At the PBE+D3(BJ) level, Zn3In2O6 (P3m1) shows a formation energy per atom of -1.4 eV atom⁻¹.